Simulation summary

hexagonal La2O3 in P-3m1
functional: MACE-MPA-0 (machine-learned potential)
min. optical phonon freq. at Γ (imag. as negative): 91.13 cm⁻¹